* gas-phase dissociative electron attachment e⁻ + CuCl(CNMe) → Cu(CNMe)⁻ (as loosely held pieces) + Cl, CNMe: methyl isocyanide: CCSD(T)//ωB97X-D3(BJ) (remark: not checked against measurements) thermodynamic threshold energy at 0 K 4.44 eV
* clean Co(0001), ordered monolayer of the carboxylic acid C9H18O2 (R-COOH → RCOO* + ½ H2, R = octyl), molecules packed at 3.81 per nm², 1 to a cell: rev-vdW-DF2 (remark: not checked against measurements; uncertain by about 0.2 μB) ΔM$_{spin}$ of the FM slab upon adsorption -0.1 μB per molecule
* gas-phase dissociative ionization e⁻ + YHEt2 → YEt2 + H⁺ + 2 e⁻: CCSD(T)//ωB97X-D3(BJ) (remark: not checked against measurements) thermodynamic threshold energy at 0 K 16.74 eV
* alpha-Al2O3 in R-3c, C on O's site next to N on O's site, charge +1, spin 1, about C1 symmetry: PBEsol on HSE06 geometries (remark: such values missed their lab check; the ground state is unsure; not corrected for spin contamination; values under 150 MHz may be the supercell's) ZFS parameter D (spin-spin only) 11592 MHz, absolute value of the rhombic ZFS parameter E (spin-spin part) 77 MHz
* gas-phase dissociative ionization e⁻ + VCp2 → VCp⁺ + Cp + 2 e⁻: PBE0-D3(BJ)//ωB97X-D3(BJ) (remark: not checked against measurements) thermodynamic threshold energy at 0 K 10.60 eV
* an isolated pair of neutral Be and Ti atoms, lowest electronic state found, relative to the separate atoms: scalar-relativistic MP2 (remark: not checked against measurements) energy relative to the separated atoms at R = 0.7 Å 89.62 eV, energy relative to the separated atoms at R = 0.8 Å 53.93 eV, energy relative to the separated atoms at R = 0.9 Å 32.28 eV, energy relative to the separated atoms at R = 1 Å 19.60 eV, energy relative to the separated atoms at R = 1.1 Å 12.30 eV, energy relative to the separated atoms at R = 1.2 Å 8.091 eV
* gaseous Mo(NEt2)5: PBE0-D3(BJ) dipole moment of the molecule, μ 0.33 D, HOMO eigenvalue -4.53 eV, calculated ΔE$_{HOMO}$-LUMO 3.08 eV, ZPE correction to the electronic energy 1834.4 kJ/mol, standard-state entropy at 298 K 877 J/(mol K), calculated harmonic wavenumber of the strongest IR absorption band 1042 cm⁻¹
* Ge-alloyed polar Pca2₁ Hf$_{0.5}$Zr$_{0.5}$O$_2$ with Ge on 6.25% of cation sites, coherently strained (001) film, -3% biaxial, disorder represented by one Hf$_{15}$Zr$_{15}$Ge$_2$O$_{64}$ quasirandom cell, single ferroelectric domain, 1-axis long, 3-axis parallel to the fluorite-referenced polarization: r2SCAN+rVV10 (remark: not checked against measurements) piezoelectric stress coefficient e$_{31}$ -0.80 C/m2, piezoelectric stress coefficient e$_{32}$ -1.73 C/m2, piezoelectric stress coefficient e$_{15}$ -0.04 C/m2, piezoelectric stress coefficient e$_{24}$ 0.74 C/m2
* a-Ga$_2$O$_3$, Ga atom (bonded to 5 O; 3.46 Å from the defect) at interstitial H (charge -1; as H on metal; nearest metals Ga at 1.5 Å, Ga at 1.9 Å, Ga at 2.9 Å, Ga at 3.2 Å and Ga at 3.3 Å): LAK on r2SCAN geometries (remark: such values missed their lab check; a learned potential made the glass; usually not the lowest form at this charge) ⁷¹Ga C_Q -20.5 MHz
* isolated neutral P–Rh diatomic system, lowest unrestricted SCF solution located: scalar-relativistic r2SCAN difference between the numbers of majority- and minority-spin electrons at 1.8 Å 0.00, difference between the numbers of majority- and minority-spin electrons at 2 Å 2
* substitutional Ga atom in the topmost atomic layer of the stepped Mo(321) surface: RPBE on rescaled rev-vdW-DF2 geometries (remark: the same calculation in rev-vdW-DF2 missed its lab check on pure metals) substitution energy of Ga for Mo (Ga referenced to gas-phase GaH$_3$ minus 3/2 H$_2$, Mo to solid Mo) -2.67 eV, impurity segregation energy, E(this site) − E(same site type 4.0 Å deep) -1.51 eV
* H$_2$(ads) + O(ads) → OH(ads) + H(ads) on Al-terminated RuAl(100): harmonic transition-state theory on rev-vdW-DF2 (remark: this method missed its lab check on barriers) log10 of the site-normalized forward rate constant in s⁻¹ at unit coverages, 200 °C 7.2, log10 of the site-normalized forward rate constant in s⁻¹ at unit coverages, 300 °C 7.5, log10 of the site-normalized forward rate constant in s⁻¹ at unit coverages, 400 °C 7.7, 300 °C reverse rate constant per site at unit coverages, log10(k/s⁻¹) 7.9
* aqueous cleavage of the Si-O bond of Si(C3H7)(OH)2-OSiH3 (a cluster model of a low-k film or a silane's monolayer) by HF2⁻, 3 added explicit waters, c(etchant) = 1 mol/L, along the associative path: r2SCAN-D4/SMD//B3LYP-D4 (remark: this method missed its lab check; the change with temperature is unreliable; a lower path may exist) decadic logarithm of the Eyring–Polanyi rate per bond in s⁻¹ at 80 °C with etchant at 1 mol dm⁻³ 3.0
* SiCl$_2$ surface species on a TaSi$_2$(10-12) slab with silicon termination: r2SCAN+rVV10//rev-vdW-DF2 (remark: the same calculation in rev-vdW-DF2 missed its lab check) adsorption energy, with more negative values meaning stronger binding -2.32 eV, formation energy (gas-phase references: HCl, SiH$_4$, H$_2$) -2.23 eV
* otherwise clean Si(001)-2×1 with in-plane strain ε∥ = +1.5%, reaction H* + H* → H2(g) (recombinative desorption) at the two atoms of one dimer (Si-H and Si-H), 2.44 nm² simulation cell: transition-state theory on HSE06-D3(BJ)//r2SCAN+rVV10 (remark: r2SCAN+rVV10 missed its lab check on barriers) log10 k (k in s⁻¹) at 400 °C -4.3, log10 k (k in s⁻¹) at 600 °C -0.2, log10 k (k in s⁻¹) at 800 °C 2.4, log10 k (k in s⁻¹) at 1000 °C 4.1
* the gas-phase dissociation Mo(Me-amd) → Mo + Me-amd, Me-amd: N,N'-dimethylacetamidinato: CCSD(T)//ωB97X-D3(BJ) (remark: not checked against measurements) BDE(0 K) 2.75 eV